Simulation summary

Compound  Space group  System  Method  Result
VSe2  P63mc  -  BEEF-vdW  D(E) averaged from about 0.2 eV below to about 0.2 eV above E_F 0.483 states/eV per atom; near-E_F spin polarization 2.66 %; highest spin moment of any atom 0.894 Bohr magnetons
orthorhombic RaAu2Cl6  Immm  -  HSEsol  D(E) averaged from about 0.2 eV below to about 0.2 eV above E_F 0.097 states/eV per atom
rhombohedral LaNiCu2  R-3m  lattice fixed to that of SrNiCu2  HSE12s+SOC  D(E) averaged from about 0.2 eV below to about 0.2 eV above E_F 0.702 states/eV per atom; average Fermi velocity 2.898 10⁵ m/s
Hf3TaC2N2  P4/mmm  -  MS0  D(E) averaged from about 0.2 eV below to about 0.2 eV above E_F 0.273 states/eV per atom
TiNiAl2  P4/mmm  -  HSE06  D(E) averaged from about 0.2 eV below to about 0.2 eV above E_F 0.321 states/eV per atom; average Fermi velocity 5.652 10⁵ m/s
orthorhombic Mg2PtAg  Pmmm  -  MS-PBEl  D(E) averaged from about 0.2 eV below to about 0.2 eV above E_F 0.288 states/eV per atom; average Fermi velocity 9.444 10⁵ m/s
tetragonal cobalt distannide  I4/mcm  -1.2% [100] uniaxial strain  PBEsol  D(E) averaged from about 0.2 eV below to about 0.2 eV above E_F 0.484 states/eV per atom; strain energy 1.648 meV per atom; uniaxial tensile stress (negative in compression) -2.415 GPa
trigonal V2Ru  P-3m1  lattice fixed to that of Ta2Ru  r2SCAN  D(E) averaged from about 0.2 eV below to about 0.2 eV above E_F 0.698 states/eV per atom; direction-averaged Drude plasma frequency 3.540 eV; free-carrier plasma energy in the ab plane 3.403 eV; unscreened plasma frequency along c 3.798 eV; direction-averaged ρλ 17.02 10⁻¹⁶ Ω m²; basal-plane ρλ 18.31 10⁻¹⁶ Ω m²
trigonal SrLaAg2Ga2  P-3m1  -  r2SCAN  D(E) averaged from about 0.2 eV below to about 0.2 eV above E_F 0.875 states/eV per atom; direction-averaged Drude plasma frequency 4.003 eV; free-carrier plasma energy in the ab plane 4.210 eV; unscreened plasma frequency along c 3.554 eV; direction-averaged ρλ 13.05 10⁻¹⁶ Ω m²; basal-plane ρλ 12.21 10⁻¹⁶ Ω m²
tetragonal TiCu5Sb  P4/mmm  -  r2SCAN  D(E) averaged from about 0.2 eV below to about 0.2 eV above E_F 0.677 states/eV per atom
tetragonal LiNi2P2  I4/mmm  +4.5% (001) biaxial strain  r2SCAN  D(E) averaged from about 0.2 eV below to about 0.2 eV above E_F 0.491 states/eV per atom; strain energy 30.93 meV per atom; ⟨σ_∥⟩ (tension positive) 8.063 GPa
cubic Pt7Ni  Fm-3m  -1% (001) biaxial strain  WC  D(E) averaged from about 0.2 eV below to about 0.2 eV above E_F 1.699 states/eV per atom; near-E_F spin polarization -26.52 %; highest spin moment of any atom 0.935 Bohr magnetons
tetragonal AuO  P4_2/mmc  -  PBEsol  D(E) averaged from about 0.2 eV below to about 0.2 eV above E_F 0.377 states/eV per atom; average Fermi velocity 4.196 10⁵ m/s; direction-averaged Drude plasma frequency 3.558 eV; free-carrier plasma energy in the ab plane 3.507 eV; unscreened plasma frequency along c 3.659 eV; direction-averaged ρλ 17.70 10⁻¹⁶ Ω m²
tetragonal ZnCuTeF  P4/nmm  -  WC  D(E) averaged from about 0.2 eV below to about 0.2 eV above E_F 0.308 states/eV per atom
tetragonal LaCoGe3  I4mm  -  HSE06  D(E) averaged from about 0.2 eV below to about 0.2 eV above E_F 0.269 states/eV per atom
Sr2YScPt4Zn2  C222  -  HSE06  D(E) averaged from about 0.2 eV below to about 0.2 eV above E_F 0.377 states/eV per atom
Sc3LiIn3Si2  P-62m  -  AM05  D(E) averaged from about 0.2 eV below to about 0.2 eV above E_F 0.470 states/eV per atom
trigonal Ti2TaNb3  P3m1  -  TASK  D(E) averaged from about 0.2 eV below to about 0.2 eV above E_F 1.230 states/eV per atom
tetragonal IrPtNi2Si2  P4mm  -  r²SCAN+SOC  D(E) averaged from about 0.2 eV below to about 0.2 eV above E_F 0.427 states/eV per atom
trigonal InGa2N2As  P3m1  at a pressure of 15 GPa  r2SCAN  D(E) averaged from about 0.2 eV below to about 0.2 eV above E_F 0.068 states/eV per atom
SnAu2Sb  Pm  -  r²SCAN+D3(BJ)  D(E) averaged from about 0.2 eV below to about 0.2 eV above E_F 0.408 states/eV per atom; average Fermi velocity 10.79 10⁵ m/s
tetragonal NbPd5Zn  P4/mmm  -  r2SCAN  D(E) averaged from about 0.2 eV below to about 0.2 eV above E_F 0.181 states/eV per atom
monoclinic VNi5  C2/m  -  optB86b-vdW  D(E) averaged from about 0.2 eV below to about 0.2 eV above E_F 1.040 states/eV per atom
tetragonal HfAu2Ga  P4/mmm  -  r2SCAN  D(E) averaged from about 0.2 eV below to about 0.2 eV above E_F 0.621 states/eV per atom; average Fermi velocity 5.398 10⁵ m/s; direction-averaged Drude plasma frequency 6.096 eV; free-carrier plasma energy in the ab plane 6.539 eV; unscreened plasma frequency along c 5.096 eV; direction-averaged ρλ 9.338 10⁻¹⁶ Ω m²
BaCuAs2  R-3m  -  optB88-vdW  D(E) averaged from about 0.2 eV below to about 0.2 eV above E_F 0.608 states/eV per atom
cubic ZrCu2Hg  Fm-3m  -  r2SCAN  D(E) averaged from about 0.2 eV below to about 0.2 eV above E_F 0.325 states/eV per atom; average Fermi velocity 5.861 10⁵ m/s
monoclinic PbHg4Te3Se2  C2/m  -  r2SCAN  D(E) averaged from about 0.2 eV below to about 0.2 eV above E_F 0.345 states/eV per atom
tetragonal Zr2CuAs4  P-4m2  +0.75% (001) biaxial strain  r2SCAN  D(E) averaged from about 0.2 eV below to about 0.2 eV above E_F 0.215 states/eV per atom; strain energy 0.964 meV per atom; ⟨σ_∥⟩ (tension positive) 1.248 GPa
rhombohedral Cu3Ni  R-3m  -  LDA  D(E) averaged from about 0.2 eV below to about 0.2 eV above E_F 0.502 states/eV per atom; average Fermi velocity 5.555 10⁵ m/s
orthorhombic La2CuZn  Pmm2  -  rev-vdW-DF2  D(E) averaged from about 0.2 eV below to about 0.2 eV above E_F 0.771 states/eV per atom; average Fermi velocity 3.633 10⁵ m/s
rutile molybdenum(IV) oxide  -  -  PBEsol+U+SOC  D(E) averaged from about 0.2 eV below to about 0.2 eV above E_F 0.058 states/eV per atom; highest spin moment of any atom 2.050 Bohr magnetons; largest absolute orbital contribution to an atom's magnetic moment 0.130 Bohr magnetons
AlLa  Pm-3m  -  LDA  D(E) averaged from about 0.2 eV below to about 0.2 eV above E_F 0.460 states/eV per atom; average Fermi velocity 3.930 10⁵ m/s